Within HSE06, ScAuO2 (space group R-3m) is found to have a high-frequency dielectric constant of 5.88, a lowest zone-center optical phonon frequency of 117 1/cm and a highest phonon frequency at Γ with the non-analytical term correction of 715 1/cm.
Within r2SCAN, VTaO5 (space group Cc) is found to have a high-frequency dielectric constant of 4.77, a lowest zone-center optical phonon frequency of 39 1/cm, a highest phonon frequency at Γ with the non-analytical term correction of 1024 1/cm and a mean wavenumber of the polar vibrational modes of 52 1/cm.